At the PBE level, Ta3SnS6 (P63/mcm) (remark: doubtful) shows a density of states within about 0.4 eV of the Fermi level of 0.249 states/eV per atom. According to r²SCAN, VTa₆SiC₄ (P-6m2) has a density of states within about 0.4 eV of the Fermi level of 0.445 states/eV per atom, a spin polarisation near the Fermi level of 12.74 % and a largest spin moment on one atom of 1.918 μB. At the LDA level, GaIn₅Sb₆ (C2/m) (applied [010]–[001] shear of +3.6%) shows a density of states within about 0.4 eV of the Fermi level of 0.544 states/eV per atom. According to PBE, ordered Ta₀.₅Nb₀.₅N (Pmm2) has a density of states within about 0.4 eV of the Fermi level of 0.089 states/eV per atom. According to PBEsol, Pt₄RuMoSi₆ (Pm) (applied [010]–[001] shear of +3.38%) has a density of states within about 0.4 eV of the Fermi level of 0.289 states/eV per atom, an energy relative to the unstrained cell of 6.496 meV/atom and a shear stress of 4.257 GPa. At the PBEsol level, PdNi (Imma) shows a density of states within about 0.4 eV of the Fermi level of 1.482 states/eV per atom, a spin polarisation near the Fermi level of -58.91 %, a largest spin moment on one atom of 0.835 μB and an energy relative to the R-3m order of -9.877 meV/atom. According to rev-vdW-DF2, CuGe₂Zn₃O₆ (P4mm) (remark: doubtful) has a density of states within about 0.4 eV of the Fermi level of 0.155 states/eV per atom. At the r²SCAN level, cubic VSrO₃ (Pm-3m) (FM spin arrangement) shows a density of states within about 0.4 eV of the Fermi level of 0.304 states/eV per atom and a spin polarisation near the Fermi level of 87.72 %. According to r²SCAN, Hf4CN2 (Cmme) has a density of states within about 0.4 eV of the Fermi level of 0.454 states/eV per atom. At the r²SCAN+rVV10 level, VSTe (P3m1) shows a density of states within about 0.4 eV of the Fermi level of 0.634 states/eV per atom, a spin polarisation near the Fermi level of 74.57 % and a largest spin moment on one atom of 1.448 μB. At the r²SCAN level, Sb₃B₅N₈ (P3m1) (with the lattice vectors of Al₃B₅N₈) shows a density of states within about 0.4 eV of the Fermi level of 0.090 states/eV per atom. According to r²SCAN, TaNb2N3 (C2/m) (at 15 GPa) has a density of states within about 0.4 eV of the Fermi level of 0.360 states/eV per atom. According to SCAN, Pt₄LuP₂ (P4₂/mnm) has a density of states within about 0.4 eV of the Fermi level of 0.289 states/eV per atom. According to r²SCAN, ordered In₀.₅Ga₀.₅Te₀.₅Se₀.₅ (P2/m) (+1.6% [001] uniaxial strain) has a density of states within about 0.4 eV of the Fermi level of 0.341 states/eV per atom, an energy relative to the unstrained cell of 0.856 meV/atom and a uniaxial stress, positive in tension of 0.685 GPa. According to PBEsol, AlCd₂Ca₂As (P-6) (under biaxial strain of -1% in the (0001) plane) has a density of states within about 0.4 eV of the Fermi level of 0.278 states/eV per atom, an energy relative to the unstrained cell of 1.353 meV/atom and a mean in-plane stress, positive in tension of -0.816 GPa. According to PBE, Si₆C₅Ge (Cm) has a density of states within about 0.4 eV of the Fermi level of 0.084 states/eV per atom.